DFT results

Pb4Cd2S3Se3 [C2/m] by r2SCAN -> cell volume per atom 25.9 Å3/atom
Ba3Sr [C2/m] by PET-MAD-S 1.6 (machine-learned potential) -> cell volume per atom 63.4 Å3/atom
orthorhombic H<sub>2</sub>HgNBr [Pmma, No. 51] by MACE-MPA-0+D3(BJ) (machine-learned potential) -> cell volume per atom 17.0 Å3/atom
SnSiBi2Te6 [P31m] by rev-vdW-DF2 -> cell volume per atom 34.6 Å3/atom
monoclinic CoRhSb<sub>4</sub> (cobalt rhodium antimonide) [Pc, No. 7] by r2SCAN -> cell volume per atom 21.1 Å3/atom
tetragonal MgCeSn<sub>2</sub> intermetallic [I-42m, No. 121] by PBEsol -> cell volume per atom 25.3 Å3/atom
orthorhombic CaAg<sub>2</sub>SiSe<sub>4</sub> [I222, No. 23] by PBEsol -> cell volume per atom 23.3 Å3/atom
cubic Mg<sub>2</sub>SiSe<sub>4</sub> [Fd-3m, No. 227] by HSE06 -> cell volume per atom 22.0 Å3/atom
GaAlS2Se [Cmc21] by MACE-MPA-0+D3(BJ) (machine-learned potential) -> cell volume per atom 21.0 Å3/atom
Pt3AuB4 [C222] by PBEsol -> cell volume per atom 13.8 Å3/atom
Mg3CTe [Pm-3m] by r2SCAN -> cell volume per atom 17.8 Å3/atom
In4AgAu7Bi2Sb2 [Cm] by r2SCAN -> cell volume per atom 22.5 Å3/atom
tetragonal Sn<sub>5</sub>BiSb<sub>4</sub> (tin bismuth antimonide) [I4/mmm, No. 139] by PBEsol -> cell volume per atom 28.7 Å3/atom
monoclinic Ga<sub>2</sub>Se<sub>5</sub> (gallium selenide) [C2/m, No. 12] by r²SCAN+D3(BJ) -> cell volume per atom 24.8 Å3/atom
CoPtCu [I4mm] by EAM (force field) -> cell volume per atom 12.3 Å3/atom
Au3Al [Fmmm] by PET-MAD-S 1.6 (machine-learned potential) -> cell volume per atom 16.8 Å3/atom
orthorhombic VMo<sub>4</sub>Sn intermetallic [Cmmm, No. 65] by r2SCAN -> cell volume per atom 16.0 Å3/atom
rhombohedral FeCo<sub>3</sub>Ni<sub>3</sub> intermetallic [R3m, No. 160] by PBEsol -> cell volume per atom 10.5 Å3/atom
monoclinic KLaHf<sub>2</sub>O<sub>6</sub> (potassium lanthanum hafnium oxide) [C2/m, No. 12] by r2SCAN -> cell volume per atom 18.7 Å3/atom
triclinic Bi<sub>3</sub>Sb<sub>3</sub>Se<sub>4</sub>S<sub>2</sub>Te<sub>3</sub> [P1, No. 1] by HSE06+D3 -> cell volume per atom 29.4 Å3/atom
orthorhombic CaCoS<sub>2</sub> (calcium cobalt sulfide) [Pmmn, No. 59] by PET-OMat-S (machine-learned potential) -> cell volume per atom 18.2 Å3/atom
Rb2AgRhCl6 [P-3m1] by HSE06 -> cell volume per atom 29.7 Å3/atom
orthorhombic ordered Hg<sub>0.4</sub>Zn<sub>0.6</sub>S [Imm2, No. 44] by PBEsol -> cell volume per atom 21.4 Å3/atom
triclinic W<sub>3</sub>OsS<sub>4</sub> (tungsten osmium sulfide) [P-1, No. 2] by HSE06 -> cell volume per atom 16.0 Å3/atom